DFT results

Task: estimate the optB88-vdW on rev-vdW-DF2 geometries result for an ordered monolayer of the amine C4H11N (R-NH2 → RNH2*, R = butyl) on clean Co(0001) (grafting density 4.76 molecules/nm², 1 per simulation cell) (remark: not checked against measurements; uncertain by about 0.2 μB).
Answer: change in the ferromagnetic slab's spin moment on coating -0.4 μB per molecule